We ran transition-state theory on ωB97M-V//PBE0-D3(BJ) on the gas-phase reaction SiH3(NiPr2) → SiH4 + iPrN=CMe2 (remark: not checked against measurements) and found that its base-10 logarithm of the high-pressure limiting rate constant (in s⁻¹) at 200 °C is -19.7, its base-10 logarithm of the high-pressure limiting rate constant (in s⁻¹) at 300 °C is -13.9 and its base-10 logarithm of the high-pressure limiting rate constant (in s⁻¹) at 400 °C is -9.9.
We ran transition-state theory on r2SCAN-D4//PBE0-D3(BJ) on the gas-phase reaction Ta(nBu)Cl4 → TaHCl4 + C4H8 (C4H8: 1-butene) (remark: not checked against measurements; the saddle lies below the separated products) and found that its base-10 logarithm of the high-pressure limiting rate constant (in s⁻¹) at 200 °C is 2.6, its base-10 logarithm of the high-pressure limiting rate constant (in s⁻¹) at 300 °C is 4.5 and its base-10 logarithm of the high-pressure limiting rate constant (in s⁻¹) at 400 °C is 5.8.
We ran transition-state theory on ωB97M(2)//PBE0-D3(BJ) on the gas-phase reaction GaMe2(NHEt) → GaMe2(NH2) + C2H4 (remark: not checked against measurements; a lower saddle may have been missed) and found that its base-10 logarithm of the high-pressure limiting rate constant (in s⁻¹) at 200 °C is -19.1, its base-10 logarithm of the high-pressure limiting rate constant (in s⁻¹) at 300 °C is -13.4 and its base-10 logarithm of the high-pressure limiting rate constant (in s⁻¹) at 400 °C is -9.4.
We ran transition-state theory on ωB97M-V//PBE0-D3(BJ) on the gas-phase reaction TeH(iBu) → Te + isobutane (remark: not checked against measurements; the products need a change of spin) and found that its base-10 logarithm of the high-pressure limiting rate constant (in s⁻¹) at 200 °C is -4.8, its base-10 logarithm of the high-pressure limiting rate constant (in s⁻¹) at 300 °C is -1.7 and its base-10 logarithm of the high-pressure limiting rate constant (in s⁻¹) at 400 °C is 0.6.